Task: estimate the DFT-r2SCAN result for an O atom (bonded to 2 Ga; to 1 In and 2 Ga without the defect; 3.87 Å from the defect) at interstitial H (charge -1; as a hydroxyl; nearest metals Ga at 2.3 Å, Zn at 2.6 Å, Ga at 2.6 Å, In at 2.8 Å and Zn at 2.9 Å) in amorphous multicomponent oxide with In, Ga and Zn cations in a mole ratio of 1:4:1 (remark: such values missed their lab check; a learned potential made the glass; metals trap two of the electrons, and in HSE06 such forms are almost never as stable as charge +1; includes a lasting rearrangement of the glass).
Answer: quadrupole coupling C_Q of ¹⁷O 5.27 MHz and field-gradient asymmetry η 0.78

Task: estimate the r2SCAN with semicore states result for an O atom (bonded to 3 Ga at 1.83 to 1.95 Å) in amorphous ternary oxide containing gallium and zinc in a mole ratio of 5 to 1 (pristine, quenched model 6) (remark: such values missed their lab check; a learned potential made the glass).
Answer: quadrupole coupling C_Q of ¹⁷O 5.42 MHz

Q: What does HSE06 on r2SCAN geometries give for an O atom (neighbours In at 2.08 Å (which has 5 O), In at 2.09 Å (5 O), In at 2.24 Å (6 O); 2.63 Å from the defect) at an O vacancy (charge +2; the missing O was bonded to 2 In and 1 Ga; nearest metals Ga at 2.1 Å, In at 2.3 Å, In at 2.4 Å, In at 3.4 Å and In at 3.6 Å) in amorphous ternary oxide containing indium and gallium in a mole ratio of 2 to 1 (remark: such values missed their lab check; a learned potential made the glass)?
A: The quadrupole coupling C_Q of ¹⁷O is 5.39 MHz and the field-gradient asymmetry η is 0.69.

Q: What does DFT-r2SCAN give for an O atom (bonded to 1 In, 1 Ga and 2 Zn; 3.17 Å from the defect) at interstitial H (charge -1; as a hydroxyl; nearest metals In at 2.4 Å, In at 2.6 Å, Zn at 2.6 Å, Zn at 2.8 Å and Ga at 2.9 Å) in a-InGaZnO4 obtained at a quenching rate of 270 K ps⁻¹ (remark: such values missed their lab check; a learned potential made the glass; it may ionize in a larger cell; metals trap two of the electrons, and in HSE06 such forms are almost never as stable as charge +1; includes a lasting rearrangement of the glass)?
A: The quadrupole coupling C_Q of ¹⁷O is -3.28 MHz and the field-gradient asymmetry η is 0.45.

Task: estimate the DFT-r2SCAN result for an O atom (bonded to 1 In and 3 Ga; to 3 Ga without the defect; 3.33 Å from the defect) at an O vacancy (charge +2; the missing O was bonded to 3 Ga; nearest metals Ga at 1.8 Å, Ga at 2.3 Å, Ga at 2.4 Å, Ga at 2.5 Å and In at 3.5 Å) in amorphous In-Ga oxide (In:Ga = 1:5) (remark: such values missed their lab check; a learned potential made the glass).
Answer: quadrupole coupling C_Q of ¹⁷O 2.45 MHz and field-gradient asymmetry η 0.77

Task: estimate the HSE06 on r2SCAN geometries result for an O atom (bonded to 2 In and 1 Ga; 3.46 Å from the defect) at interstitial H (charge -1; as a hydroxyl; nearest metals Ga at 2.4 Å, Ga at 2.5 Å, Zn at 2.5 Å, In at 2.7 Å and In at 2.7 Å) in amorphous multicomponent oxide with In, Ga and Zn cations in a mole ratio of 3:2:1 (remark: such values missed their lab check; a learned potential made the glass; it may ionize in a larger cell; metals trap two of the electrons, and in HSE06 such forms are almost never as stable as charge +1).
Answer: quadrupole coupling C_Q of ¹⁷O 4.62 MHz

Q: What does LAK on r2SCAN geometries give for an O atom (bonded to 2 In and 1 Zn; 3.75 Å from the defect) at an O vacancy holding one H (charge -1; as H on metal; the missing O was bonded to 2 In and 2 Zn; nearest metals Zn at 1.7 Å, In at 1.8 Å, Zn at 2.0 Å, In at 2.4 Å and In at 3.5 Å) in amorphous multicomponent oxide with In, Ga and Zn cations in a mole ratio of 2:1:3 (remark: such values missed their lab check; a learned potential made the glass; it may ionize in a larger cell; metals trap two of the electrons, and in HSE06 such forms are almost never as stable as charge +1)?
A: The quadrupole coupling C_Q of ¹⁷O is -4.71 MHz.

Q: What does LAK on r2SCAN geometries give for an O atom (bonded to 3 In at 2.05 to 2.08 Å) in amorphous In-Ga oxide (In:Ga = 1:1) (defect-free, quenched sample 5) (remark: such values missed their lab check; a learned potential made the glass)?
A: The quadrupole coupling C_Q of ¹⁷O is 5.26 MHz.

Task: estimate the HSE06 on r2SCAN geometries result for an O atom (bonded to 1 In and 3 Zn; 2.92 Å from the defect) at an O vacancy holding two H (charge +2; as one H on metal and a hydroxyl; the missing O was bonded to 2 In and 2 Zn; nearest metals Zn at 2.2 Å, In at 2.2 Å, Zn at 2.3 Å, In at 2.6 Å and In at 2.9 Å) in amorphous ternary oxide containing indium and zinc in a mole ratio of 2 to 1 (remark: such values missed their lab check; a learned potential made the glass; includes a lasting rearrangement of the glass).
Answer: quadrupole coupling C_Q of ¹⁷O 4.05 MHz

Task: estimate the DFT-r2SCAN result for an O atom (neighbours Ga at 1.80 Å (which has 4 O), Ga at 1.85 Å (3 O), Zn at 1.91 Å (4 O); 2.83 Å from the defect) at an O vacancy holding two H (charge 0; as two H on metals; the missing O was bonded to 3 Ga; nearest metals Ga at 1.8 Å, Ga at 2.1 Å, Ga at 2.2 Å, Zn at 3.4 Å and Ga at 3.5 Å) in amorphous ternary oxide containing gallium and zinc in a mole ratio of 2 to 1 (remark: such values missed their lab check; a learned potential made the glass).
Answer: quadrupole coupling C_Q of ¹⁷O 4.53 MHz and field-gradient asymmetry η 0.34

Q: What does DFT-r2SCAN give for an O atom (bonded to 2 In and 2 Ga; 2.92 Å from the defect) at an O vacancy with one H 2.4 Å away (charge -1; as H on metal; the missing O was bonded to 3 Ga; the metals nearest to the vacant site are Ga at 1.4 Å, Zn at 2.0 Å, Ga at 2.3 Å, Zn at 3.0 Å and Ga at 3.2 Å) in amorphous In-Ga-Zn oxide (In:Ga:Zn = 1:2:1) (remark: such values missed their lab check; a learned potential made the glass; metals trap two of the electrons, and in HSE06 such forms are almost never as stable as charge +1)?
A: The quadrupole coupling C_Q of ¹⁷O is 2.30 MHz and the field-gradient asymmetry η is 0.52.

Task: estimate the LAK on r2SCAN geometries result for an O atom (bonded to 2 Ga and 1 Zn; 3.45 Å from the defect) at interstitial H (charge +1; as a hydroxyl; nearest metals Ga at 2.6 Å, In at 2.7 Å, In at 2.7 Å, Zn at 3.2 Å and Ga at 3.2 Å) in amorphous multicomponent oxide with In, Ga and Zn cations in a mole ratio of 2:3:1 (remark: such values missed their lab check; a learned potential made the glass; includes a lasting rearrangement of the glass).
Answer: quadrupole coupling C_Q of ¹⁷O 5.30 MHz

Task: estimate the HSE06 on r2SCAN geometries result for an O atom (bonded to 2 In and 2 Ga; 3.25 Å from the defect) at an O vacancy with one H 2.3 Å away (charge -1; as H on metal; the missing O was bonded to 2 In and 1 Zn; the metals nearest to the vacant site are In at 1.6 Å, In at 1.8 Å, Zn at 2.3 Å, Zn at 2.8 Å and Zn at 3.3 Å) in amorphous multicomponent oxide with In, Ga and Zn cations in a mole ratio of 2:1:2 (remark: such values missed their lab check; a learned potential made the glass; metals trap two of the electrons, and in HSE06 such forms are almost never as stable as charge +1).
Answer: quadrupole coupling C_Q of ¹⁷O 2.21 MHz

Task: estimate the LAK on r2SCAN geometries result for an O atom (bonded to 1 In, 1 Ga and 2 Zn; 3.13 Å from the defect) at an O vacancy holding one H (charge +1; as H on metal; the missing O was bonded to 2 In and 2 Zn; nearest metals Zn at 1.7 Å, In at 2.2 Å, In at 2.5 Å, Zn at 2.7 Å and Ga at 3.2 Å) in amorphous multicomponent oxide with In, Ga and Zn cations in a mole ratio of 1:1:2 (remark: such values missed their lab check; a learned potential made the glass).
Answer: quadrupole coupling C_Q of ¹⁷O 1.60 MHz

Task: estimate the LAK on r2SCAN geometries result for an O atom (bonded to 3 In and 1 Zn; 2.95 Å from the defect) at an O vacancy with one H 2.0 Å away (charge -1; as H on metal; the missing O was bonded to 3 In and 1 Zn; the metals nearest to the vacant site are Zn at 1.5 Å, In at 2.0 Å, In at 2.3 Å, In at 2.8 Å and In at 3.0 Å) in amorphous In-Zn oxide (In:Zn = 1:1) (remark: such values missed their lab check; a learned potential made the glass; it may ionize in a larger cell; metals trap two of the electrons, and in HSE06 such forms are almost never as stable as charge +1).
Answer: quadrupole coupling C_Q of ¹⁷O -1.01 MHz

Task: estimate the LAK on r2SCAN geometries result for an O atom (bonded to 4 In at 2.07 to 2.34 Å) in amorphous multicomponent oxide with In, Ga and Zn cations in a mole ratio of 5:1:3 (pristine, quenched model 5) (remark: such values missed their lab check; a learned potential made the glass).
Answer: quadrupole coupling C_Q of ¹⁷O 3.42 MHz

Q: What does r2SCAN with semicore states give for an O atom (bonded to 1 Ga and 3 Zn at 1.93 to 2.05 Å) in amorphous ternary oxide containing gallium and zinc in a mole ratio of 1 to 5 (pristine, quenched model 3) (remark: such values missed their lab check; a learned potential made the glass)?
A: The quadrupole coupling C_Q of ¹⁷O is -2.31 MHz.

Task: estimate the DFT-r2SCAN result for an O atom (bonded to 3 In and 1 Zn; 3.04 Å from the defect) at interstitial H (charge -1; as H on metal; nearest metals In at 1.7 Å, In at 1.8 Å, In at 2.7 Å, Zn at 3.4 Å and Zn at 3.6 Å) in amorphous In-Zn oxide (In:Zn = 5:1) (remark: such values missed their lab check; a learned potential made the glass; usually not the lowest form at this charge).
Answer: quadrupole coupling C_Q of ¹⁷O -2.42 MHz and field-gradient asymmetry η 0.85

Q: What does r2SCAN with semicore states give for an O atom (bonded to 2 In and 1 Zn at 1.93 to 2.22 Å) in amorphous ternary oxide containing indium and zinc in a mole ratio of 1 to 2 (pristine, quenched model 5) (remark: such values missed their lab check; a learned potential made the glass)?
A: The quadrupole coupling C_Q of ¹⁷O is 5.54 MHz.

Task: estimate the HSE06 on r2SCAN geometries result for an O atom (bonded to 2 In and 2 Ga; 3.99 Å from the defect) at interstitial H (charge +1; as a hydroxyl; nearest metals Ga at 2.2 Å, In at 2.6 Å, In at 3.0 Å, Ga at 3.1 Å and In at 3.2 Å) in amorphous In-Ga oxide (In:Ga = 3:1) (remark: such values missed their lab check; a learned potential made the glass).
Answer: quadrupole coupling C_Q of ¹⁷O 2.69 MHz

Task: estimate the HSE06 on r2SCAN geometries result for an O atom (bonded to 3 Ga; 2.70 Å from the defect) at an O vacancy (charge 0; the missing O was bonded to 3 Ga; nearest metals Ga at 1.4 Å, Ga at 1.7 Å, Ga at 2.3 Å, Ga at 3.3 Å and Ga at 3.4 Å) in Ga2O3 with an amorphous structure (remark: such values missed their lab check; a learned potential made the glass; includes a lasting rearrangement of the glass).
Answer: quadrupole coupling C_Q of ¹⁷O 6.76 MHz

Q: What does LAK on r2SCAN geometries give for an O atom (bonded to 4 Zn at 1.88 to 2.03 Å) in amorphous ternary oxide containing indium and zinc in a mole ratio of 1 to 5 (pristine, quenched model 4) (remark: such values missed their lab check; a learned potential made the glass)?
A: The quadrupole coupling C_Q of ¹⁷O is -1.43 MHz.